An Al atom occupying a Cu lattice site (Al<sub>Cu</sub>) in cupric molybdate-III [P-1, triclinic] (1 of 4 replaced) was studied in r²SCAN (remark: not the ground state), where its lattice constant a equals 4.624 Å, its lattice constant b equals 4.872 Å, its lattice constant c equals 5.737 Å, its mean distance from the doped site to its 4 nearest neighbours equals 1.897 Å and its change in volume per atom equals -3.707 %.
Within HLE17, the (010) surface of NaC [Immm] (10.8 Å film) is found to have an electron affinity of 1.91 eV.
Within r²SCAN, a Co atom occupying an As lattice site (Co<sub>As</sub>) in Rh<sub>2</sub>Ni<sub>2</sub>AsP [P4mm, tetragonal] (1 of 4 replaced) is found to have a lattice constant a of 3.514 Å, a lattice constant c of 6.028 Å, a mean distance from the doped site to its 9 nearest neighbours of 2.477 Å and a change in volume per atom of -0.567 %.
A Cd atom occupying a Sn lattice site (Cd<sub>Sn</sub>) in Y<sub>3</sub>RhPd<sub>2</sub>Sn<sub>3</sub> [P31m, trigonal] (1 of 9 replaced) was studied in HSE06, where its substitution energy equals 1.10 eV.